* InF3(01-12), reaction In(N2H4)* + N2H4(g) → In(N2H4)2* at a top In atom (originally bonded to 6 F), 1.17 nm^2 surface supercell: ωB97M-V//r2SCAN+rVV10 (remark: not checked against measurements; a state may be metastable) energy of reaction for ligand uptake -1.35 eV